DFT results

Within PET-OMat-S (machine-learned potential), the (010) surface plane of mohite (SnCu2S3) (5.7 Å film) is found to have a surface energy σ of 0.40 J/m^2.
Within DFT-PBEsol, the (10-10) MnSb surface in P6_3/mmc (10.3 Å film) is found to have a surface energy σ of 1.03 J/m^2.
the (010) GaIn2Sb3 surface in Imm2 (13.8 Å film) was studied in DFT-PBE, where its surface energy σ equals 0.38 J/m^2.
The (110) surface of stishovite (SiO2) in P42/mnm (5.9 Å film) was studied in DFT-PBEsol, where its surface energy σ equals 1.09 J/m^2. As measured, SiO2 (amorphous) has a mean surface energy of 0.259 J/m² (296 K, surface in air, HF solution calorimetry).